According to WC, B2LuRu3 (space group P6/mmm, hexagonal) ((0001) plane strained biaxially by +3%) has a DOS near EF (about ±0.2 eV) of 0.672 states/eV per atom.